DFT results

Crystal  Space group  Case  Theory  Remark  Result
ZnTiHfN  Cmcm  -  DFT-PBEsol  -  D(E) averaged from about 0.4 eV below to about 0.4 eV above E_F 0.442 states/eV per atom; G_H 110.6 GPa; E_Hill 272.8 GPa; VRH Poisson's ratio 0.233; longitudinal acoustic velocity (polycrystalline average) 5.788 km/s; polycrystalline transverse sound velocity 3.416 km/s
GaPtV₆  Pm-3  -  WC  -  D(E) averaged from about 0.4 eV below to about 0.4 eV above E_F 1.256 states/eV per atom
L12 Ni₃Si  -  Cd_Si, on 1 of 8 sublattice sites  DFT-HSE06  -  D(E) averaged from about 0.4 eV below to about 0.4 eV above E_F 0.537 states/eV per atom
AlB2-type VB₂  -  neutral Cᵢ, 24-site supercell  rSCAN  -  D(E) averaged from about 0.4 eV below to about 0.4 eV above E_F 0.344 states/eV per atom
Al₅Rh₆Ti  Cmmm  -  rev-vdW-DF2  -  D(E) averaged from about 0.4 eV below to about 0.4 eV above E_F 0.505 states/eV per atom
PdSe  P4₂/m  Fe_Pd (site 2 of 3), on 1 of 16 sublattice sites  DFT-PBEsol  -  D(E) averaged from about 0.4 eV below to about 0.4 eV above E_F 0.314 states/eV per atom; spin polarization ratio near the Fermi energy -34.09 %; total spin magnetic moment of the cell 2.422 μ_B; largest on-site spin moment 2.373 μ_B
Cr₄ZnCuS₈  I-4m2  -  vdW-DF-cx  -  D(E) averaged from about 0.4 eV below to about 0.4 eV above E_F 0.332 states/eV per atom; spin polarization ratio near the Fermi energy 84.38 %; largest on-site spin moment 2.772 μ_B
TiMnInS₃  Cmcm  neutral V_In, 36-site supercell  DFT-r2SCAN  not the ground state  D(E) averaged from about 0.4 eV below to about 0.4 eV above E_F 0.394 states/eV per atom; spin polarization ratio near the Fermi energy -38.39 %; total spin magnetic moment of the cell 21.61 μ_B; largest on-site spin moment 3.754 μ_B
BaAuAl2Ge  I4mm  Si substituting for Ge, 1 in 5  r2SCAN+SOC  -  D(E) averaged from about 0.4 eV below to about 0.4 eV above E_F 0.300 states/eV per atom
NiCo₈Fe₂Mn  Cmm2  neutral V_Co (next to 8 Co, 2 Fe and 2 Mn), 36-site supercell  DFT-r2SCAN  -  D(E) averaged from about 0.4 eV below to about 0.4 eV above E_F 0.809 states/eV per atom; spin polarization ratio near the Fermi energy -64.95 %; total spin magnetic moment of the cell 71.98 μ_B; largest on-site spin moment 3.613 μ_B
CuSr₂O₃  Immm  C_O (next to 2 Cu), x_C = 16.7%  BEEF-vdW  -  D(E) averaged from about 0.4 eV below to about 0.4 eV above E_F 0.333 states/eV per atom
Si₄C₃Ge  Pm  -  DFT-r2SCAN  -  D(E) averaged from about 0.4 eV below to about 0.4 eV above E_F 0.083 states/eV per atom
NbWS3Se  P3m1  -  HSE06+D3(BJ)  -  D(E) averaged from about 0.4 eV below to about 0.4 eV above E_F 0.306 states/eV per atom
hexagonal SnNi₃  -  In_Sn, on 1 of 6 sublattice sites  DFT-PBEsol  doubtful: the average over energy may be far from the value at the Fermi level itself, and can even change the other way  D(E) averaged from about 0.4 eV below to about 0.4 eV above E_F 0.884 states/eV per atom
CuPd₉Pt₂  P4/mmm  neutral Nᵢ, 48-site supercell  v2-sregTM  -  D(E) averaged from about 0.4 eV below to about 0.4 eV above E_F 1.405 states/eV per atom
Y3Ag8  C2/m  -  HISS  -  D(E) averaged from about 0.4 eV below to about 0.4 eV above E_F 0.370 states/eV per atom
Co₄LaCa  F-43m  -  AM05  -  D(E) averaged from about 0.4 eV below to about 0.4 eV above E_F 1.403 states/eV per atom; spin polarization ratio near the Fermi energy -61.45 %; largest on-site spin moment 1.171 μ_B
Ni₄Co₄Fe  I4/mmm  Pt_Ni, on 1 of 12 sublattice sites  DFT-PBEsol  -  D(E) averaged from about 0.4 eV below to about 0.4 eV above E_F 1.102 states/eV per atom; spin polarization ratio near the Fermi energy -54.72 %; total spin magnetic moment of the cell 34.5 μ_B; largest on-site spin moment 2.622 μ_B
alpha-Sn  -  Lu_Sn, x_Lu = 6.25%  DFT-HSE06  -  D(E) averaged from about 0.4 eV below to about 0.4 eV above E_F 0.317 states/eV per atom
GeSiC  P1  neutral Hᵢ, 48-site supercell  HISS  -  D(E) averaged from about 0.4 eV below to about 0.4 eV above E_F 0.037 states/eV per atom
RuZr₄  I4/m  neutral V_Ru, 25-site supercell  DFT-HSE06  -  D(E) averaged from about 0.4 eV below to about 0.4 eV above E_F 0.854 states/eV per atom
Al₁₂FeMn  Amm2  neutral V_Al (next to 9 Al and 2 Mn), 28-site supercell  BEEF-vdW  -  D(E) averaged from about 0.4 eV below to about 0.4 eV above E_F 0.388 states/eV per atom; spin polarization ratio near the Fermi energy -14.51 %; total spin magnetic moment of the cell 1.394 μ_B; largest on-site spin moment 0.980 μ_B
Zr₆HfN₇  C2/m  neutral Hf_Zr (site 3 of 3), 28-site supercell  DFT-PBEsol  -  D(E) averaged from about 0.4 eV below to about 0.4 eV above E_F 0.307 states/eV per atom
RuNb₂B₂  P4/mnc  C_B, on 1 of 16 sublattice sites  DFT-r2SCAN  -  D(E) averaged from about 0.4 eV below to about 0.4 eV above E_F 0.538 states/eV per atom